{"formula": "methylated amorphous SiO2 (a model of SiOCH), with 2.8 Si-CH3 and 1.4 OH per nm²", "case": "pentakis(dimethylamido)tantalum adsorbed on a full inhibitor layer of acetic acid (bound by AcOH + OH* → C2H3O2* + H2O; 0.7 per nm²), 1.45 nm² cell", "xc": "HSE06-D3(BJ)//r²SCAN+rVV10", "remark": "not checked against measurements; one patch of a glass that a learned potential made; the slab may have a lower form", "non-dissociative adsorption energy (negative if bound) [eV]": -0.77}
{"formula": "β-Si3N4(0001) with 6.0 OH and 6.0 NH per nm²", "case": "bis(dimethylamino)dimethylsilane adsorbed, 1.50 nm² cell", "xc": "HSE06-D3(BJ)//r²SCAN+rVV10", "remark": "not checked against measurements; the slab has a lower form", "non-dissociative adsorption energy (negative if bound) [eV]": -1.01}